DFT results

monoclinic HfO2 in P21/c, Lu on Hf's site next to Nb on Hf's site, charge +1, spin 1/2, about C1 symmetry, nucleus: O with 2 Hf at 2.14 to 2.16 Å and 1 Lu at 2.33 Å, with the most spin by HSE06 => ¹⁷O principal hyperfine coupling constant (smallest in magnitude) 74.9 MHz, ¹⁷O principal hyperfine coupling constant (middle by magnitude) 75.4 MHz, principal component of A(¹⁷O) with the largest absolute value -283 MHz, core contribution to the ¹⁷O Fermi contact term 101 MHz
a 2-atom Ir cluster on W(110), with half a layer of O in threefold hollows (2×1), lowest form found, including any reaction with the surface by r²SCAN+rVV10 (remark: this method missed its lab check; it reacts with the surface, and a lower structure may well be missing) => island binding energy per atom with respect to well-separated adatoms (> 0 if bound) 0.08 eV, formation energy per atom with respect to bulk metal 0.69 eV, cluster binding energy per atom with respect to atoms in vacuum (> 0 if bound) 6.88 eV
gas-phase reaction Ga(C2H5)3 + PH3 → Ga(C2H5)2(PH2) + C2H6 by transition-state theory with Eckart tunneling on PW6B95-D3(BJ)//ωB97X-D3(BJ) (remark: the same calculation in ωB97M-V missed its lab check on rates) => decadic logarithm of the reaction rate constant in cm³ per molecule per second at 100 °C in the high-pressure limit -26.7, decadic logarithm of the reaction rate constant in cm³ per molecule per second at 200 °C in the high-pressure limit -24.0, decadic logarithm of the reaction rate constant in cm³ per molecule per second at 300 °C in the high-pressure limit -22.2, decadic logarithm of the reaction rate constant in cm³ per molecule per second at 400 °C in the high-pressure limit -20.8
AlH(CH3)2 on iPr-amd-precovered Al/Ni-terminated NiAl(110) (1.2 iPr-amd/nm²), 1.64 nm² cell, iPr-amd: N,N'-diisopropylacetamidinate by r²SCAN+rVV10//rev-vdW-DF2 (remark: the same calculation in rev-vdW-DF2 missed its lab check on clean surfaces) => energy of adsorption (negative = exothermic) -1.98 eV
loss of H from Rh(acac)(CO)2* to give Rh(CH3C(O)CHC(CH2)O)(CO)2* and H* on Rh(111) precovered by CO at 3.8 per nm², 1.57 nm² cell, acac: acetylacetonate by harmonic transition-state theory on r²SCAN+rVV10//rev-vdW-DF2 (remark: the same calculation in rev-vdW-DF2 missed its lab check on clean surfaces' barriers; the slab's lower magnetic state isn't used; may be too fast, as any rise to the separated fragments isn't counted) => log10 of the forward rate constant in s⁻¹ at 200 °C 9.0, log10 of the forward rate constant in s⁻¹ at 300 °C 9.6, log10 of the forward rate constant in s⁻¹ at 400 °C 10.0, decadic logarithm of the reactive sticking coefficient at 300 °C in the absence of blocking by the layer 0.0
Si3N4-on-silicon system with (001) substrate orientation, N atom (bonded to 3 Si at 1.67 to 1.73 Å; 4.3 Å from the defect's centre; 3.7 Å into the amorphous Si3N4 from the other interface) at interstitial H (charge -1; 4.6 Å into the amorphous Si3N4 from the interface) in a stack by PBEsol ΔSCF on HSE06 geometries (remark: atoms' shifts narrowly missed their lab check; one small model of the interface) => ΔE_B(N 1s) referenced to the average line position inside the a-Si3N4 layer without the defect -0.65 eV, nitrogen 1s chemical shift excluding final-state screening, referred to the average photoemission line inside the amorphous Si3N4 film without the defect -0.76 eV, N 1s binding energy shift arising from final-state effects, relative to the average line inside the amorphous Si3N4 in the absence of the defect 0.11 eV
α-phase Ga2O3 (space group R-3c) with 3.12% of the Ga atoms replaced by Nb (1.3×10²¹ cm⁻³), neutral dopants in a periodic supercell, undoped r2SCAN lattice parameters by r²SCAN (remark: the same calculation in HSE06 missed its lab check; dopant states pin the Fermi level, so the carrier count is an estimate) => spin-orbit correction to the optical effective mass m*_opt in a rigid-band model of the pristine host at equal electron density 0.0 %
the gas-phase dissociation GaCl2(hmds) → GaCl(hmds) + Cl, hmds: bis(trimethylsilyl)amido by PBE0-D3(BJ)//ωB97X-D3(BJ) (remark: not checked against measurements) => bond dissociation energy (BDE) at 0 K 4.27 eV
ordered Hf0.5Zr0.5O2 in Pc, W–Si complex (W_Hf–Si_Hf), polar orthorhombic phase, Hf and Zr in alternate (001) planes, charge +2, C1 symmetry, local vibrational mode: the 3rd highest of 3 found about its light atoms by r²SCAN (remark: its lab check passed, but had no case like this; may lie within the host's longitudinal optical band) => ²⁸Si→³⁰Si isotope shift of the harmonic frequency for the defect's Si atom -9.4 cm⁻¹
a-InZnO (In:Zn = 1:5), O atom (neighbours Zn at 1.89 Å (which has 4 O), Zn at 1.96 Å (4 O), Zn at 2.07 Å (5 O), In at 2.24 Å (6 O); 3.65 Å from the defect) at an O vacancy holding one H (charge -1; as H on metal; the missing O was bonded to 2 In and 2 Zn; nearest metals Zn at 1.8 Å, In at 2.3 Å, In at 2.4 Å, Zn at 2.7 Å and Zn at 3.6 Å) by HSE06 on r²SCAN geometries (remark: such values missed their lab check; a learned potential made the glass; it may ionize in a larger cell; metals trap two of the electrons, and in HSE06 such forms are almost never as stable as charge +1) => ¹⁷O quadrupolar coupling constant C_Q -2.85 MHz, EFG asymmetry parameter η 0.48
aqueous-phase oxidation of the Ge-Ge bond of Ge(OH)3-GeH3 (Ge cluster model) by PAA + HF, nonconcerted oxidation, 3 additional explicit H₂O, 1 M preformed etchant complex by LC-ωPBE-D3(BJ)/SMD//B3LYP-D4 (remark: this method missed its lab check) => G(INT3, adduct) − G(separated reactants) at 25 °C 57.4 kJ/mol, Gibbs energy of the fourth transition state relative to the separated reactants (Ge-O forms, Ge-Ge breaks, O-O breaks and H transfer, 25 °C) 123.3 kJ/mol, free energy of the product complex with respect to the isolated reactants at 25 °C -363.9 kJ/mol
underdense amorphous InGaZnO4 of density 5.24 g/cm³, O atom (bonded to 2 Ga and 1 Zn; 3.33 Å from the defect) at an O vacancy with one H 2.3 Å away (charge +1; as H on metal; the missing O was bonded to 1 In, 1 Ga and 1 Zn; the metals nearest to the vacant site are In at 2.1 Å, Zn at 2.4 Å, Ga at 3.3 Å, In at 3.5 Å and Zn at 3.7 Å) by LAK on r²SCAN geometries (remark: such values missed their lab check; a learned potential made the glass; includes a lasting rearrangement of the glass) => ¹⁷O quadrupolar coupling constant C_Q 4.77 MHz
α-cristobalite SiO2(101) with 4.9 single silanols per nm², band of the O-H stretch of hydrogen-bonded OH bonded to Ge (the higher in wavenumber of 2 such; one mode per cell) at the reacting site after the step Ge-O-H* + Hf(NMe2)4 → Ge-O-Hf(NMe2)3* + HNMe2 (earlier: GeCl4 binds at O-H and loses Cl as HCl, then H2O replaces the grafted group's Cl with OH, releasing HCl (three times)), 1.6 nm² cell by PBEsol (remark: not checked against measurements; the product may have lower forms; rough, from few k-points) => IR intensity per cell summed over both in-plane directions 1100 km/mol
diffusion of the interstitial F in bulk fluorite CoSi2 by RPBE (remark: not checked against measurements; some host atoms leave their sites in the lowest form) => activation energy for migration 1.36 eV
surface-hydroxylated α-Al2O3(0001) with bridge-bonded OH at an areal density of 15.3 nm⁻², band of the C-H stretch of CH bonded to two C and Ru (the higher in wavenumber of 2 such; one mode per cell) at the reacting site after the step Ru(chd)(CO)3 → Ru(chd)(CO)2* + CO (chd = 1,3-cyclohexadiene), 1.4 nm² surface cell by PBEsol (remark: the product may have lower forms) => avg. bond length (stretching bonds) 1.095 Å
lone Zn ad-atom on Au(111) by transition-state theory on PBEsol with r²SCAN+rVV10's prefactor (remark: the same calculation in r2SCAN+rVV10 missed its lab check on barriers; only a scale, as the barrier is under 3 kT) => rate constant k_hop(250 °C) per path, easiest direction 2e+11 s⁻¹, rate constant k_hop(400 °C) per path, easiest direction 3.3e+11 s⁻¹